Computed values

* alpha-quartz silicon(IV) oxide (P3$_{2}$21), Ir substituting for Si (Ir$_\text{Si}$), M$_{tot}$ = 1 μ_B at q = +2, M$_{tot}$ = 0 μ_B at q = +1: DD-r2SCAN (remark: the carrier changes its orbital on the way; from an extrapolated curve; such barriers missed their lab check, and real ones can be far lower) E$_{b}$,p (classical, CC diagram, q = +1 before capture) 0.00 eV
* InGaZnO$_{4}$ (indium gallium zinc oxide) (P2/m), O self-interstitial (O$_\text{i}$), ordered cations, spin moment of 0 μB in the +2 charge state and 1 μB in the +1 charge state: DD-r2SCAN (remark: one vibration describes it poorly; the carrier changes its orbital on the way; such barriers missed their lab check, and real ones can be far lower) classical barrier for electron capture at charge state +2 (configuration-coordinate diagram) 0.22 eV, E$_{b}$,p (classical, CC diagram, q = +1 before capture) 0.96 eV
* monoclinic hafnium(IV) oxide (P2$_{1}$/c), F at an interstitial site neighboring H at an interstitial site (F$_\text{i}$–H$_\text{i}$), total magnetic moment 1 μB for q = -1 and 0 μB for q = -2, metastable configuration at q = -1: DD-r2SCAN (remark: one charge is never the lowest (negative U); the pair isn't bound at some charges; such barriers missed their lab check, and real ones can be far lower) classical barrier for electron capture at charge state -1 (configuration-coordinate diagram) 0.16 eV, Marcus electron-capture barrier, q = -1 0.23 eV
* 4H-carborundum, B substituting for Si neighboring a Si vacancy (B$_\text{Si}$–V$_\text{Si}$), Si(h)–Si(h) pair, M = 3 μB (q = -2), M = 2 μB (q = -3), metastable at q = -3: HSE06 (remark: the spin is unsure; the pair isn't bound at some charges; from an extrapolated curve; such barriers missed their lab check, and real ones can be far lower) classical barrier for electron capture at charge state -2 (configuration-coordinate diagram) 0.00 eV
* beta-trisilicon tetranitride, N self-interstitial (N$_\text{i}$), total magnetic moment 1 μB for q = 0 and 0 μB for q = -1, metastable configuration at q = 0: HISS (remark: such barriers missed their lab check, and real ones can be far lower) classical barrier for electron capture at charge state 0 (configuration-coordinate diagram) 1.84 eV, Marcus electron-capture barrier, q = 0 0.93 eV, activation barrier for capture of a hole at charge -1, Marcus model 0.08 eV
* wurtzite GaN (P63mc), F on N's site next to a vacancy of Ga, net spin 2 μB at charge +1 and 1 μB at charge 0: r2SCAN (remark: the spin is unsure; from an extrapolated curve; such barriers missed their lab check, and real ones can be far lower) classical barrier for electron capture at charge state +1 (configuration-coordinate diagram) 1.52 eV
* CuAu-I ordered InGaAs2 (P-4m2), As on In's site, net spin 0 μB at charge +2 and 1 μB at charge +1: HISS (remark: such barriers missed their lab check, and real ones can be far lower) classical barrier for electron capture at charge state +2 (configuration-coordinate diagram) 0.04 eV, Marcus electron-capture barrier, q = +2 0.04 eV, E$_{b}$,p (classical, CC diagram, q = +1 before capture) 0.22 eV, activation barrier for capture of a hole at charge +1, Marcus model 0.18 eV
* m-zirconium(IV) oxide, S substituting for O (S$_\text{O}$), O site surrounded by 3 Zr atoms averaging 2.09 Å away, m$_{tot}$(q = 0) = 0 μB, m$_{tot}$(q = -1) = 1 μB: HISS (remark: from an extrapolated curve; such barriers missed their lab check, and real ones can be far lower) classical barrier for electron capture at charge state 0 (configuration-coordinate diagram) 0.07 eV, Marcus electron-capture barrier, q = 0 0.08 eV
* diamond cubic Si (Fd-3m), C on Si's site next to interstitial Cu, net spin 1 μB at charge 0 and 0 μB at charge -1, in a metastable form at charge 0: r2SCAN (remark: one charge is never the lowest (negative U); the pair isn't bound at some charges; one vibration describes it poorly; such barriers missed their lab check, and real ones can be far lower) classical barrier for electron capture at charge state 0 (configuration-coordinate diagram) 0.03 eV, Marcus electron-capture barrier, q = 0 0.01 eV, activation barrier for capture of a hole at charge -1, Marcus model 0.03 eV
* alpha-aluminum(III) oxide, Sb substituting for Al (Sb$_\text{Al}$), total magnetic moment 1 μB for q = -3 and 0 μB for q = -4, metastable configuration at q = -4: HISS (remark: one charge is never the lowest (negative U); an unsure charge correction; such barriers missed their lab check, and real ones can be far lower) classical barrier for electron capture at charge state -3 (configuration-coordinate diagram) 0.11 eV, Marcus electron-capture barrier, q = -3 0.10 eV